Calculated properties

Task: estimate the optB86b-vdW result for Be2Cd3STe4 (Imm2) (remark: doubtful: it includes the strain energy of another functional's geometry).
Answer: enthalpy of mixing ΔH_mix from the Imm2 end members Be5STe4 and Cd5STe4 15.07 meV atom⁻¹

Task: estimate the hybrid DFT (HSE06) result for BeCd4STe4 (Imm2) (remark: doubtful: the cell and its end members may not have kept one structure).
Answer: enthalpy of mixing ΔH_mix from the Imm2 end members Be5STe4 and Cd5STe4 65.73 meV atom⁻¹